DFT results

DFT-HSE06 gives Hᵢ in HfZrO₄ (HZO) [Pc] (net magnetization 0 μB (q = +1), 1 μB (q = 0)) (remark: one charge is never the lowest (negative U)) a (+1/0) level relative to the valence band maximum of 5.27 eV and a donor ionization energy (+1/0) of 0.35 eV.